Computed values

rock-salt TaC in Fm-3m / r²SCAN / formation energy per atom: -0.7 eV per atom; vs experimental value: formation enthalpy = -144.7 kJ/mol (298 K)
ilmenite-type magnesium metastannate / HSE06 / calculated minimum direct band gap: 4.82 eV / crystallographic density Dx: 5.64 g cm⁻³ / decomposition energy ΔEd (compound minus competing phases): 15 meV atom⁻¹